formula, symmetry, system, functional, remark, result
"cleavage of hydrogen from surface-bound CNH, with CN and H both staying adsorbed, on C54-TiSi2(111) terminated by silicon", -, -, harmonic transition-state theory on rev-vdW-DF2, this method missed its lab check on barriers; the surface itself rearranges, log10 of the rate constant of the forward reaction in s⁻¹ at 200 °C 4.1; log10 of the rate constant of the forward reaction in s⁻¹ at 300 °C 5.7; log10 of the rate constant of the forward reaction in s⁻¹ at 400 °C 6.9; log10 of the reverse reaction rate per site in s⁻¹ at unit coverages and 300 °C 4.3
Ir, Fm-3m, "free-standing 0.67 nm thick (111) film, 3 atomic layers, 300 K, current along [10-1], by projection on atomic spheres", DFT (r2SCAN), -, layer-resolved ballistic conductance fraction (layer 1 from the top) 33.7 %; layer-resolved ballistic conductance fraction (layer 2 from the top) 32.6 %
interstitial F in a stack of orthorhombic Hf0.5Zr0.5O2 between TiN(111) electrodes with 5.6 more O per nm², -, "2.1 Å from the electrode's outer plane at interface 2, 6.3×10¹³ per cm²", DFT-PBEsol, one site in one model; not checked against measurements, "formation energy with EF at the electrode Fermi level, relative to F2 molecules -3.73 eV"
gas-phase reaction P(OiPr)3 → P(OH)(OiPr)2 + propene, -, -, PBE0-D3(BJ), not checked against measurements, ΔH_rxn at 298 K 74.5 kJ mol⁻¹; ΔS_rxn at 298 K and 1 bar 191 J/(mol K)
wurtzite AlN, P63mc, Ce on Al's site, DFT (r2SCAN), -, Bader charge on Ce for defect charge state q = +1 2.04 e; Bader charge on Ce for defect charge state q = 0 1.77 e; Bader charge on Ce for defect charge state q = -1 1.43 e
single F-for-O substitution in a low-density model of amorphous InGaZnO4 at 5.53 g/cm³, -, "at an O site originally bonded to Ga at 1.90 Å, In at 2.25 Å, In at 2.25 Å, In at 2.32 Å, Fermi level at the conduction band minimum, against ½F2 and ½O2", HISS, a learned potential made the glass; not checked against measurements; one site in one model; includes a lasting rearrangement of the glass; a lower form of another sort isn't counted, energy of formation for charge state -1 0.40 eV
amorphous SiO2 with 4.1 OH per nm², -, "reaction [C4H7O2]* + Ru(EtCp)2 → EtCp* + [C4H7O2]Ru(EtCp) (Ru(EtCp)2 = bis(ethylcyclopentadienyl)ruthenium) at a full inhibitor layer of butanoic acid (bound by nPrCOOH + OH* → C4H7O2* + H2O; 3.4 per nm²), 1.45 nm² cell", optB88-vdW//r2SCAN+rVV10, "not checked against measurements; a higher saddle may lie on the way; from a constrained structure, not a true saddle; one patch of a glass that a learned potential made; the slab has a lower form", ETS relative to the separated reactants 2.71 eV; activation energy Ea referenced to the adsorbed state 3.88 eV
Al(dmap)Cl2 adsorbed on Al-terminated θ-CuAl2(001), -, dmap: 1-dimethylamino-2-propoxide, rev-vdW-DF2, -, d(Al–N) in the adsorbate 2.08 Å; d(C–N) in the adsorbate 1.49 Å; longest Al–Cl bond in the adsorbed species 2.56 Å
"RuCp2 adsorbed on Si(100)-(2×1), with one NH2 and one H on each dimer, and every NH2 on the same side of the row", -, "coverage 0.85 per nm², intact", r2SCAN+rVV10, -, "slab deformation energy 0.06 eV; adsorbate strain energy (distortion/interaction analysis) 0.01 eV; interaction energy (E_int) of the distorted fragments, adsorbate and surface -0.72 eV; nonlocal dispersion contribution to the adsorption energy -0.40 eV"
Al(CH3)2Cl2* + TiCl3* -> Ti(CH3)Cl3* + Al(CH3)Cl2* on γ-TiAl(110) with Al termination, -, -, r2SCAN+rVV10//rev-vdW-DF2, this method puts whole depositions too far uphill; the energy of spin polarization is rev-vdW-DF2's; the slab's lower magnetic state isn't used, "reaction energy relative to isolated adsorbed species, without coadsorbate interactions -0.81 eV"
single Ru adatom on the Cu(100) surface alloy with 25 at.% Mg in the outermost layer, -, -, RPBE, "the same calculation in r2SCAN+rVV10 missed its lab check on metal adatoms; the adatom is metastable, as it's lower once it enters or rearranges the surface; the added element's arrangement is assumed", "adatom adsorption energy E_ads (gas-phase atom as zero, negative if bound) -3.322 eV"
gas-phase ion-pair formation e⁻ + IrCp(CO)(NMe3) → IrCp(NMe3)⁻ (rearranged) + CO⁺ + e⁻, -, -, B2GP-PLYP-D3(BJ)//ωB97X-D3(BJ), not checked against measurements, 0 K thermochemical threshold energy 16.87 eV